compound	theory	remark	standard deviation among sites of the thermodynamic charge transition level (+2/0) [eV]	spread (1σ) of the +2/0 defect transition level over sites, once any downhill hop has occurred in each charge state [eV]	standard deviation over sites of the +2/0 transition level, both charges at one site [eV]
low-density amorphous InGaZnO₄ (5.53 g/cm³) with an O vacancy	DFT-HSE06	a learned potential made the glass; not checked against measurements; the RPA puts such levels lower in energy; some of its traps are shallow in r2SCAN, and may ionise in a larger cell	0.27	0.28	0.29